First-principles data

We ran r²SCAN+U on CoTiTaO6 (space group #35) and found that its volume is 10.3 Å³/atom.
When NaAgAl2Se4 (space group #82) is calculated with r²SCAN+rVV10, the energy of formation is -0.95 eV/atom.
When GdGe39SbSe32S7 (space group #1) is calculated with r2SCAN (remark: the magnetic order is undecided), the net moment is 0.09 μB/atom.
When galenobismutite (PbBi2S4) is calculated with r²SCAN+rVV10, the energy of formation is -0.52 eV/atom.
When the (0001) face of PdPtIn2 (space group #164) is calculated with r2SCAN, the surface energy is 0.76 J/m2.
When Be3AlN3 (space group R3m) is calculated with HSE06, the calculated least direct gap is 6.32 eV.
We ran r2SCAN on La2Si (space group #189) and found that its bulk modulus is 42 GPa.
We ran r²SCAN+rVV10 on Sc33As8S32 (space group #12) and found that its energy of formation is -2.04 eV/atom.
We ran r²SCANh on Ag15CuNbP15N32 (space group #82) and found that its energy of formation is -0.21 eV/atom.
We ran r²SCAN+rVV10 on Mo6O17 (space group #164) and found that its calculated band gap is 0.00 eV.
When the (1 0 1) face of KAgMgSnO4 (space group #14) is calculated with r²SCAN+rVV10, the surface energy is 0.87 J/m2.
When the (01-12) face of Ca7GeTe8F48 (space group #160) is calculated with r2SCAN, the surface energy is 0.21 J/m2.